Calculated properties

* HfO2/SiO2 on Si(110), Hf atom (bonded to 6 O at 1.96 to 2.15 Å; 5.2 Å from the defect's centre; 1.3 Å into the amorphous HfO2 from the SiO2/HfO2 interface nearest the channel's lower face) at interstitial H (charge +1; 0.2 Å into the amorphous SiO2 from the SiO2/HfO2 interface nearest the channel's lower face) in a stack: HSE06 ΔSCF (remark: atoms' shifts narrowly missed their lab check; one small model of the interface; a final state kept from drawing electrons into an empty level; the frozen core made Hf's shifts 21% too large in test molecules) Hf 4f binding energy shift relative to the average inside the defect-free amorphous HfO2 0.05 eV
* orthorhombic Hf0.5Zr0.5O2(100) on amorphous SiO2, Hf atom (bonded to 6 O at 2.04 to 2.21 Å; 2.1 Å from the defect's centre; 4.0 Å into the orthorhombic Hf0.5Zr0.5O2 from the interface) at an O vacancy (charge 0; 4.5 Å into the orthorhombic Hf0.5Zr0.5O2 from the interface) in a stack: r2SCAN ΔSCF on HSE06 geometries (remark: atoms' shifts narrowly missed their lab check; one small model of the interface; the alloy is an ordered stand-in; the frozen core made Hf's shifts 21% too large in test molecules) Hf 4f CLS vs. the same atom with the defect absent -0.57 eV